Simulation summary

| crystal | system | method | average S–Si bond length over 4 bonds to the defect S [Å] |
|---|---|---|---|
| 4H-silicon carbide | S substitutional on C ($\mathrm{S_{C}}$), 4H phase, +2 charge state, C_3v configuration | HSE06 at r2SCAN's lattice | 2.181 |